Simulation summary

Crystal & Symmetry & System & Theory & Remark & Formation energy [eV] \\
\hline
β-ytterbium borate & - & point defect V_B^0, 40-atom host supercell, chemical potentials taken from the elemental phases & PET-OMat-S+D3(BJ) (machine-learned potential) & - & 10.4 \\
cubic MoCu3Se4 & P-43m, no. 215 & point defect Cu_Se^0, 32-atom host supercell, chemical potentials taken from the elemental phases & r2SCAN & - & 2.9 \\
trigonal YScCu & P31m, no. 157 & point defect V_Y^0, 27-atom host supercell, chemical potentials taken from the elemental phases & PET-MAD-S 1.6 (machine-learned potential) & - & 2.4 \\
rhombohedral CsScS2 & R-3m, no. 166 & point defect Sc_i^0, 28-atom host supercell, chemical potentials taken from the elemental phases & AM05 & doubtful: it includes the strain energy of another functional's geometry & 1.6 \\
tetragonal MgLa2Cu3Zn4 & P-4m2, no. 115 & point defect La_Mg^0, 40-atom host supercell, chemical potentials taken from the elemental phases & SevenNet-l3i5 (machine-learned potential) & - & 0.6 \\
monoclinic WMo3C2 & P2, no. 3 & point defect O_i^0, 24-atom host supercell, chemical potentials taken from the elemental phases & mBEEF & doubtful: it includes the strain energy of another functional's geometry & 0.1 \\
orthorhombic K2TlCl3 & Immm, no. 71 & point defect K_Tl^0, 30-atom host supercell, chemical potentials taken from the elemental phases & MACE-MPA-0 (machine-learned potential) & - & -1.8 \\
orthorhombic Nb2WMoSi8 & Cmm2, no. 35 & point defect V_Nb^0 (site 1 of 2), 36-atom host supercell, chemical potentials taken from the elemental phases & r2SCAN+SOC & doubtful: it includes the strain energy of another functional's geometry & 4.4 \\
Mg5Sc3 & I4/mmm & neutral Sc vacancy (14-fold site), 32-atom cell, Mg-rich & SCAN & doubtful: it includes the strain energy of another functional's geometry & 1.2 \\
tetragonal Ca2Rh3NiGa4 & P-4m2, no. 115 & point defect Ga_Rh^0 (4-fold site), 30-atom host supercell, chemical potentials taken from the elemental phases & r2SCAN+SOC & doubtful: it includes the strain energy of another functional's geometry & 1.3 \\
trigonal manganese antimonate & P-31m, no. 162 & point defect Mn_Sb^0, 27-atom host supercell, chemical potentials taken from the elemental phases & WC & doubtful: it includes the strain energy of another functional's geometry & -1.7 \\
trigonal Ti2Si & P31m, no. 157 & point defect V_Ti^0 (11-fold site), supercell size: 27 atoms, chemical potential limit: Si-rich & LDA & doubtful: it includes the strain energy of another functional's geometry & 3.0 \\
trigonal Au4In3Sb3 & P3m1, no. 156 & point defect V_Au^0 (site 4 of 4), 30-atom host supercell, chemical potentials taken from the elemental phases & r2SCAN+SOC & doubtful: it includes the strain energy of another functional's geometry & 0.5 \\
trigonal YbMgSn & P31m, no. 157 & point defect V_Yb^0, 27-atom host supercell, chemical potentials taken from the elemental phases & PBEsol & - & 2.2 \\
Cu4Hf3Sn4 & I-42m & neutral Cu vacancy, 33-atom cell, from the pure elements & HSE06 & doubtful: it includes the strain energy of another functional's geometry & 1.3 \\
tetragonal HfPdIn2 & P4/mmm, no. 123 & point defect Hf_i^0, 32-atom host supercell, chemical potentials taken from the elemental phases & r2SCAN+SOC & doubtful: it includes the strain energy of another functional's geometry & 4.2 \\
cubic NaCaIrH6 & F-43m, no. 216 & point defect V_H^0, 72-atom host supercell, chemical potentials taken from the elemental phases & PBEsol & - & 1.8 \\
orthorhombic Ti2NbSn & Ama2, no. 40 & point defect V_Ti^0 (site 1 of 2), 32-atom host supercell, chemical potentials taken from the elemental phases & HSE06 & doubtful: it includes the strain energy of another functional's geometry & 1.8 \\
MgRuFeP2 & I-4m2 & neutral Ru vacancy, 25-atom cell, from the pure elements & r2SCAN & - & 1.3 \\
orthorhombic Ti2Ru3RhAl2 & Pmm2, no. 25 & point defect Ti_Ru^0 (next to 2 Al and 6 Ti), 32-atom host supercell, chemical potentials taken from the elemental phases & SevenNet-l3i5 (machine-learned potential) & - & 1.3 \\
tetragonal Sr3Ir4Sn4 & I-42m, no. 121 & point defect H_i^0, 33-atom host supercell, chemical potentials taken from the elemental phases & MS-PBEl & doubtful: it includes the strain energy of another functional's geometry & 0.1 \\
orthorhombic Zr3Ni4Bi2Sb2 & Fmm2, no. 42 & point defect Bi_Zr^0 (site 1 of 2), 33-atom host supercell, chemical potentials taken from the elemental phases & r2SCAN+SOC & - & 3.7 \\
monoclinic Sr2Pt2GaAl & C2/c, no. 15 & point defect Al_i^0, 24-atom host supercell, chemical potentials taken from the elemental phases & PBEsol & - & 1.6 \\
tetragonal CrPt6Sb & P4/mmm, no. 123 & point defect V_Pt^0 (next to 2 Cr, 8 Pt and 2 Sb), 32-atom host supercell, chemical potentials taken from the elemental phases & HSE06 & doubtful: it includes the strain energy of another functional's geometry & 1.0 \\